crystal  space group  method  result
Ba2AgZn3  Cm  DFT-r2SCAN  resistivity times mean free path along worst axis 19.1 ×10⁻¹⁶ Ω m²
C13H11BrO2  P21  r²SCAN+rVV10 shifted to the HSE06 gap  refractive index at 589 nm (along b) 1.60; refractive index at 589 nm (at 14° from a) 1.92; refractive index at 589 nm (at 17° from c) 2.34
AuZnGa2  P21/m  DFT-r2SCAN  absorption of a small sphere in water (400 to 700 nm) 8.1 μm²/μm³; absorption of a small sphere in water (700 to 1350 nm) 2.9 μm²/μm³
Np2O5Cl4  P-1  DFT-HSE06  computed band gap 2.22 eV